La0.375Bi0.625VO4 (I4_1/amd, no. 141), random alloy; HSE06; calculated E_gap: 4.26 eV
Cu2CdSi0.75Ge0.25S4 (Pmn2_1, no. 31), random alloy; HSE06; calculated E_gap: 2.13 eV
Sc4AsTe4 (C2/m, no. 12); r2SCAN+rVV10; calculated E_gap: 0.00 eV
CdTeSe (Se content 74.3%) (F-43m, no. 216), random alloy; HSE06; calculated E_gap: 1.43 eV
Ba2VAsO7 (P-1), random alloy; HSE06; calculated E_gap: 5.25 eV
paraelectric hexagonal YMnO3 (P6_3/mmc, no. 194); r2SCAN+U; calculated E_gap: 1.13 eV; vs experimental value: YMnO3 (hexagonal, P63cm): optical gap 1.28 eV (single crystal, 298 K, absorption edge)
C5H8NO8PSr2 (P-1); r2SCAN+rVV10; calculated E_gap: 4.66 eV
CdMgSe (Cd content 36.4%) (P6_3mc, no. 186), random alloy; HSE06; calculated E_gap: 2.80 eV
AgIn0.625Ga0.375Se2 (I-42d, no. 122), random alloy; HSE06; calculated E_gap: 1.09 eV
Cu0.65Ag0.35InTe2 (I-42d, no. 122), random alloy; HSE06; calculated E_gap: 1.00 eV
YCrI6 (C2, no. 5); r2SCAN+U+rVV10; calculated E_gap: 1.20 eV
Pb0.491Ca0.509S (Fm-3m, no. 225), random alloy; HSE06; calculated E_gap: 2.38 eV
MgAl0.5Rh1.5O4 (Fd-3m), random alloy; HSE06; calculated E_gap: 3.40 eV
Cu2CdSn0.25Ge0.75Se4 (I-42m), random alloy; HSE06; calculated E_gap: 0.80 eV
half-Heusler YbPdBi; r2SCAN+rVV10; calculated E_gap: 0.00 eV
InAsSb (Sb content 88.9%) (F-43m, no. 216), random alloy; HSE06; calculated E_gap: 0.31 eV